Computed values

When the ligand transfer F* + CH3COCl → Cl* + CH3COF, which hands Cl to a top Ga atom (originally bonded to 3 F and 2 O) on fluorinated β-Ga2O3(010), with 11.6 F per nm² (1.37 nm² cell) is calculated with HSE06-D3(BJ)//r2SCAN+rVV10 (remark: not checked against measurements; the ligand ends on another atom; the surface is metastable, as it has a lower form), the reaction energy from the most stable bound state found to the separated products is 1.01 eV.

When a Ti atom (in Cl3Ti; bonded to 3 Cl, and to Si of the surface) of the adsorbed product of the step Si-H* + TiCl4 → Si-TiCl3* + HCl on Si0.5Ge0.5(100)-(2×1), with one H on each dimer atom (coverage 0.82 per nm²) is calculated with HSE06 ΔSCF on r2SCAN+rVV10 geometries (remark: its lab check passed, but had no case like this; one random arrangement of the alloy; its calibration, in a metal, may not carry over; the product may have lower forms; less sure, as electrons probably drifted into a level that the hole pulls down; less sure for a transition metal in a compound), the EB(Ti 2p3/2) (adsorbate-free surface E_vac = 0, calibrated to one experimental line) is 460.77 eV.